Simulation summary

compound, space group, case, theory, remark, result
CaFeOS, P21, -, BLYP+U, -, net magnetic moment μ 0.0 μ_B/atom
CLaNi2Sb, Cmcm, -, DFT-LDA, -, N(E) within ~0.2 eV of EF 0.698 states/eV per atom
PdPt2Sb2, R-3m, -, GGA-PBEsol, without LO-TO splitting, maximum zone-center phonon frequency (no LO-TO splitting) 188 cm^-1
NiRh4, I4/m, -, MACE-MPA-0 (machine-learned potential), without LO-TO splitting, maximum zone-center phonon frequency (no LO-TO splitting) 195 cm^-1
MgPdSrZn, R3m, -, BEEF-vdW, -, mean atomic volume 25 A^3/atom
AlSeZr, P4/nmm, -, GGA-PBEsol, -, softest optical mode frequency at q = 0 (negative if unstable) 95.34 cm^-1
LaS3TeTl2Y, Pm, -, vdW-DF-cx, doubtful: it includes the strain energy of another functional's geometry, mixing enthalpy with respect to P2/m LaYTl2S4 and P2/m LaYTl2Te4 30.00 meV atom⁻¹
Al4AsBi3, P-43m, -, OFR2, -, mean atomic volume 29 A^3/atom
Ti3Si, I4/mmm, -, BEEF-vdW, -, N(E) within ~0.2 eV of EF 0.968 states/eV per atom; average band velocity magnitude at EF 2.487 10⁵ m/s
AgCl6Ta, R-3, -, rev-vdW-DF2, -, mean atomic volume 24 A^3/atom
α-Ti, -, -, PBEsol+DMFT, -, largest lasting magnetic moment of any d shell in the paramagnetic regime 0.151 Bohr magnetons; maximum instantaneous local moment of a d shell 1.676 Bohr magnetons; ratio of the quasiparticle effective mass to the band mass 1.205
Cd5MgS6, C222, -, r²SCAN, -, density ρ 4.327 g cm⁻³; average nearest-neighbor distance ⟨dNN⟩ 2.506 Å; lattice parameter a 5.842 Å; cell length b 17.52 Å; unit cell dimension c 5.841 Å; mean bond length between the S site and its 4 nearest neighbours 2.530 Å
β-Si3N4, P63/m, +3.38% shear strain between [0001] and [11-20], DFT-LDA, -, softest optical mode frequency at q = 0 (negative if unstable) 179.1 cm^-1
HfO8TiZr2, Pm, under biaxial strain of +3% in the (001) plane, r²SCAN, -, maximum first-shell O–neighbour separation r_max 2.134 Å; out-of-plane strain normal to (001) -4.690 %
A15 Fe, Pm-3n, under biaxial strain of -1.2% in the (001) plane, r²SCAN, -, softest optical mode frequency at q = 0 (negative if unstable) 107.8 cm^-1
B2 RuV, Pm-3m, -, r2SCAN+D3(BJ)-ATM, -, N(E) within ~0.2 eV of EF 1.510 states/eV per atom; average band velocity magnitude at EF 3.194 10⁵ m/s